BaMgO2 in P3121, #152 by r2SCAN+U -> shear modulus 43 GPa, Young's modulus 110 GPa
hexagonal Ta2N in P-31m, #162 by r²SCAN -> shear modulus 162 GPa, Young's modulus 412 GPa; vs observed: Ta2N (P63/mmc): Young's modulus = 400 GPa (film, vacuum annealed at 600 C, on sapphire, nanoindentation)
ZnBe2Te3 in Cmc21, #36 by r2SCAN+rVV10 -> shear modulus 36 GPa, Young's modulus 88 GPa
KLa2PTe2 in P-3m1 by r2SCAN+rVV10 -> shear modulus 24 GPa, Young's modulus 60 GPa